Calculations on the As-Be pair (As_N–Be_Ga) in wurtzite gallium nitride (charge +1, atom: N with 1 Be at 1.74 Å, 2 Ga at 2.02 Å and 1 As at 2.22 Å, 1.7 Å from the defect) with r2SCAN yield a Bader charge of N (ground state) of -1.59 e and a change in the Bader charge of N (from the perfect crystal) of 0.02 e.
With r2SCAN on r2SCAN+rVV10 geometries, we obtain for an N atom (bonded to 2 C and Ta; N-C 1.45 Å, N-Ta 1.94 Å; one of 2 alike) of intact adsorbed Ta(NMe2)5 on clean (010) face of orthorhombic NiSi (Pnma, shortest axis b) (adsorbate coverage of 0.44 per nm²) (remark: the thin slab distorts; the surface is metastable, as it has a lower form; at best metastable, as a reacted form is lower) a Bader charge of N (ground state) of -1.25 e and a range of the initial-state N 1s shifts over the like atoms (highest less lowest) of 0.09 eV.
With r2SCAN, we obtain for N on C's site next to O on C's site in 4H-SiC in P63mc (4H polytype, charge -1, on the C site with 4 Si at 1.89 Å and the C site with 4 Si at 1.88 to 1.90 Å, atom: N with 3 Si at 1.74 to 1.79 Å, part of the defect) a Bader charge of N (ground state) of -2.27 e.
With r2SCAN on r2SCAN+rVV10 geometries, we obtain for a surface N atom (bonded to 2 Si, and to C of the adsorbate; level with the adsorbate-free surface's top heavy atom; one of 2 alike) beside intact adsorbed CO on bare (10-10)-oriented β-Si3N4 surface (adsorbate coverage of 0.76 per nm²) (remark: a bond of the surface opens) a Bader charge of N (ground state) of -1.87 e and a Bader charge of N (with the core hole, counting its charge) of -1.50 e.
With r2SCAN on r2SCAN+rVV10 geometries, we obtain for an N atom (in C7H11NTi; bonded to 2 C and Ti) of the adsorbed product of the step O-H* + O-Ti(C5H5)(NMe2)2* → (O)2Ti(C5H5)(NMe2)* + HNMe2 (earlier: TiCp(NMe2)3 binds at O-H and loses NMe2 as HNMe2) on hydroxylated anatase TiO2(001), with 4.7 terminal OH per nm² (coverage 0.78 per nm²) (remark: the real surface's full reconstruction is left out; the product may have lower forms) a Bader charge of N (ground state) of -1.22 e, a Bader charge of N (with the core hole, counting its charge) of -1.18 e and an adsorbate's gain of Bader electrons with the core hole (which overstates the charge transfer) of 0.24.
Calculations on an N atom (in C4H11GaN2; bonded to 2 C and Ga; accepting an H bond from O; one of 2 alike) of the adsorbed product of the step O-Ga(NMe2)2* + H → O-Ga(NMe2)(NMeCH2)* + H2 (earlier: Ga(NMe2)3 monomer binds at O-H and loses NMe2 as HNMe2) on low-cristobalite SiO2 (101) facet terminated by single silanols at 4.9/nm² (adsorbate coverage of 0.61 per nm²) with r2SCAN on r2SCAN+rVV10 geometries (remark: the product may have lower forms) yield a Bader charge of N (ground state) of -1.24 e, a Bader charge of N (with the core hole, counting its charge) of -1.18 e, an adsorbate's gain of Bader electrons with the core hole (which overstates the charge transfer) of 0.19 and a range of the initial-state N 1s shifts over the like atoms (highest less lowest) of 0.26 eV.
Calculations on the C-Mg pair (C_B–Mg_B) in zinc-blende boron nitride (in the q = -2 charge state) with r2SCAN yield a Bader charge of N (one atom 0.9 Å from the defect's centre) of -1.92 e, a Bader charge of N (one atom 1.9 Å from the defect's centre) of -1.82 e, a Bader charge of B (one atom 2.0 Å from the defect's centre) of 2.20 e, a Bader charge of N (one atom 2.2 Å from the defect's centre) of -2.24 e, a Bader charge of B (one atom 2.3 Å from the defect's centre) of 2.19 e and a Bader charge of N (mean over 2 atoms 2.4 Å from the defect's centre) of -2.19 e.
Calculations on the Be-Y pair (Be_Al–Y_Al) in 2H-aluminum nitride (in the q = -1 charge state) with r2SCAN yield a Bader charge of N (one atom 1.3 Å from the defect's centre) of -2.27 e, a Bader charge of N (one atom 1.9 Å from the defect's centre) of -2.37 e, a Bader charge of Al (mean over 2 atoms 2.7 Å from the defect's centre) of 2.39 e, a Bader charge of Al (one atom 2.8 Å from the defect's centre) of 2.39 e, a Bader charge of N (mean over 2 atoms 2.8 Å from the defect's centre) of -2.28 e and a Bader charge of N (mean over 2 atoms 2.9 Å from the defect's centre) of -2.40 e.
Calculations on an N atom (bonded to 2 C and Si) of intact adsorbed SiH2(NEt2)2 on Ru(0001)-(2×2) with 0.25 ML of O in hcp sites (adsorbate coverage of 0.57 per nm²) with r2SCAN on r2SCAN+rVV10 geometries (remark: partly dissociated, with a bond stretched by over 18%; at best metastable, as a reacted form is lower; a bond of the surface opens) yield a Bader charge of N (ground state) of -1.56 e, a Bader charge of N (with the core hole, counting its charge) of -1.35 e and an adsorbate's gain of Bader electrons with the core hole (which overstates the charge transfer) of 0.57.
With r2SCAN, we obtain for an extra N atom in amorphous Ru72B28 (in one cell, at the highest saddle of the easiest endless path, with nearby atoms Ru 1.88, Ru 1.90, Ru 1.93, Ru 1.97, Ru 2.32 Å away) (remark: a learned potential made the glass) a Bader charge of N of -0.97 e, a rough partial volume of N of 9.5 Å³ and a largest displacement of a host atom (one of B) of 0.77 Å.